| crystal | symmetry | system | method | remark | result |
|---|---|---|---|---|---|
| PdCs2S2 | Immm, #71 | - | WC | - | calculated lowest direct bandgap 1.425 eV |
| InTi4GeN2 | P-6m2, #187 | - | AM05 | - | electronic density of states near the Fermi level (within about 0.2 eV) 0.537 states/eV per atom |
| LaRbF4 | P4/mmm, #123 | - | GGA-PBEsol | without LO-TO splitting | highest-frequency Γ mode without LO–TO splitting 367 1/cm |
| Be2KCsBr6 | Cm, #8 | biaxially strained by -1.5% in the (100) plane | r²SCAN | - | lattice parameter a 14.29 angstrom; unit-cell parameter b 7.310 angstrom; c lattice constant 6.075 angstrom; calculated density 3.505 g/cm^3; average nearest-neighbor distance 2.421 angstrom; minimum first-shell distance around Br 2.142 angstrom |
| rock salt InSe | Fm-3m, #225 | biaxially strained by +0.75% in the (001) plane | GGA-PBEsol | doubtful: the k-mesh, or the interpolation on it, may be too coarse | mean atomic volume 25 Å³/atom |
| ScLiS2 | P-3m1, #164 | - | DFT-LDA | doubtful: it includes the strain energy of another functional's geometry | formation energy per atom -1.9 eV atom⁻¹ |
| OsB2 | P63/mmc | - | DFT-LDA | - | lowest zone-center optical phonon frequency (negative if imaginary) 132.1 1/cm |
| VWIr2 | Cmmm | - | HSE | without LO-TO splitting | highest-frequency Γ mode without LO–TO splitting 234 1/cm |
| Ag2Hf | P4/nmm, #129 | - | GGA-PBEsol | without LO-TO splitting | highest-frequency Γ mode without LO–TO splitting 170 1/cm |
| ordered W0.5Mo0.5 | Fd-3m, #227 | - | PBEsol+DMFT | - | maximum long-time d-shell magnetic moment in the paramagnetic phase 0.031 μB; largest instantaneous d-shell moment m_inst 1.729 μB; quasiparticle mass renormalisation 1.047 |
| MgZn4S5 | I-4m2 | - | GGA-PBEsol | - | θ_D from elastic constants 347.4 K |
| GaMgNiRu | F-43m, #216 | - | LAK | - | electronic density of states near the Fermi level (within about 0.2 eV) 0.372 states/eV per atom; average electron speed at the Fermi level 6.118 10⁵ m/s |
| TiZr2HfO8 | I-42m, #121 | biaxially strained by +1% in the (001) plane | GGA-PBEsol | - | calculated lowest direct bandgap 3.548 eV |
| Al2SnFe3 | P4/mmm, #123 | - | GGA-PBEsol | - | formation energy per atom -0.1 eV atom⁻¹ |
| W3Co | Pm-3n | on the lattice of V3Co | PBEsol+DMFT | - | maximum long-time d-shell magnetic moment in the paramagnetic phase 0.283 μB; largest instantaneous d-shell moment m_inst 1.461 μB; quasiparticle mass renormalisation 1.202 |
| CuS | P4_2/mmc, #131 | - | DFT-LDA | - | electronic density of states near the Fermi level (within about 0.4 eV) 0.375 states/eV per atom |
| SnGe2S5Te | P1, #1 | - | SOGGA | doubtful: it includes the strain energy of another functional's geometry | formation energy per atom -0.3 eV atom⁻¹ |
| TiTa3C2 | Pm, #6 | - | HSE | doubtful: it includes the strain energy of another functional's geometry | formation energy per atom -0.8 eV atom⁻¹ |
| Cd5MgS4Se2 | Cm, #8 | - | GW (G0W0 from r2SCAN) | - | calculated lowest direct bandgap 2.349 eV |
| TlPbCsCl6 | P312, #149 | biaxially strained by -1% in the (11-20) plane | mBEEF | - | calculated lowest direct bandgap 2.477 eV |
| InAgAu2Pd | P3m1, #156 | - | GGA-PBEsol | - | electronic density of states near the Fermi level (within about 0.2 eV) 0.342 states/eV per atom |
| Ga2MgSiN4 | I-42m, #121 | - | r2SCAN+D3(BJ)-ATM | without LO-TO splitting | highest-frequency Γ mode without LO–TO splitting 814 1/cm |
| TiCoPdGa | I-4m2 | at 4 GPa | rMS-RPBEl | - | electronic density of states near the Fermi level (within about 0.2 eV) 0.291 states/eV per atom; average electron speed at the Fermi level 2.433 10⁵ m/s |
| Al2SrP2 | P6_3/mmc, #194 | - | GGA-PBEsol | doubtful: the gap is so narrow that the bands may be crossed or inverted | calculated E_gap 0.0 eV |